compound	system	method	average length of the stretching bonds [Å]
SiO2(101) (α-cristobalite, 4.9 single silanols/nm²)	band of the antisymmetric C-H stretch of CH3 bonded to Si (6 modes per cell) at the reacting site before the step O-SiMe3* + HfCl4 → O-HfCl3* + SiMe3Cl (earlier: SiMe3(NMe2) binds at O-H and loses NMe2 as HNMe2), 1.6 nm² supercell	rev-vdW-DF2	1.103